{"compound": "reaction of gaseous TaF5 with 13/2 SiH2I2(g) to give solid TaSi2, 5/4 SiF4(g), 13/4 SiI4(g) and 13/2 H2(g)", "method": "rev-vdW-DF2", "remark": "this method missed its lab check, putting depositions too far uphill", "reaction energy (electronic) [eV]": -2.89, "ΔG_rxn (200 °C, each gas at 1 bar) [eV]": -4.02, "ΔG_rxn (300 °C, each gas at 1 bar) [eV]": -4.21, "ΔG_rxn (400 °C, each gas at 1 bar) [eV]": -4.43}
{"compound": "third transition state in the aqueous cleavage of the Sn-O bond of Sn(OH)3-OZn(OH)(H2O)2 (a cluster model of an oxide of In, Ga, Zn or Sn, such as IGZO or ITO) by H2O2 (keeping its O-O bond)", "system": "3 further explicit waters, etchant at 1 mol/L, a path on which the metal first binds the new group; at this point: Sn-O breaks", "method": "B3LYP-D4/C-PCM", "Sn–O distance to the leaving group [angstrom]": 3.389, "magnitude of the unstable-mode frequency [cm-1]": 90}
{"compound": "amorphous In-Ga-Zn oxide (In:Ga:Zn = 1:4:1)", "system": "Ga atom (bonded to 4 O; 3.14 Å from the defect) at an O vacancy holding one H (charge +1; as H on metal; the missing O was bonded to 3 Ga; nearest metals Ga at 1.8 Å, Ga at 2.3 Å, Ga at 2.8 Å, Ga at 3.0 Å and Ga at 3.1 Å)", "method": "r2SCAN", "remark": "such values missed their lab check; a learned potential made the glass", "⁷¹Ga quadrupole coupling C_Q (eQV_zz/h) [MHz]": 25.8, "electric-field-gradient (EFG) asymmetry η": 0.79}
{"compound": "adsorbed OH on β-Ga2O3(010) after fluorination to 2.9 terminal plus 8.7 bridging F per nm²", "system": "coverage 0.73 per nm², intact", "method": "r2SCAN+rVV10", "remark": "the surface is metastable, as it has a lower form", "shortest bond from adsorbate O to surface Ga [angstrom]": 1.98, "d_min(H···F) for O-H···F hydrogen bonds donated by the adsorbate [angstrom]": 1.49, "largest adsorption-induced change in O-H bond length [angstrom]": 0.052}
{"compound": "InGaZnO4", "space_group": "No. 10", "system": "V_Ga–W_In, Ga and Zn ordered in rows, charge +2, spin 1, on the In site with 6 O at a mean 2.19 Å, about C1 symmetry, nucleus: Zn with 4 O at 1.92 to 2.00 Å, 4.09 Å from the atom with the most spin", "method": "PBEsol on HSE06 geometries", "net spin within the atom's Voronoi cell [electrons]": 0.049}
{"compound": "HfZrO4", "space_group": "No. 4", "system": "P_i, an ordered alloy", "method": "r2SCAN with HSE06 band edges", "remark": "a lower state may be missing; an unsure finite-size correction; the host's gap may be too narrow", "ε(3+/5+) − Ev [eV]": 2.53, "Ec − ε(3+/5+) [eV]": 3.18}
{"compound": "gas-phase dissociation GaMeI⁺ → GaI + CH3⁺", "method": "ωB97M-V//ωB97X-D3(BJ)", "remark": "not checked against measurements", "energy of dissociation at 0 K [eV]": 3.94}
{"compound": "the gas-phase dissociative electron attachment e⁻ + Ru(allyl) → Ru + allyl⁻", "method": "B2GP-PLYP-D3(BJ)//ωB97X-D3(BJ)", "remark": "not checked against measurements; an atom's spin-orbit lowering may be too small", "thermodynamic threshold (T = 0 K) [eV]": 2.41}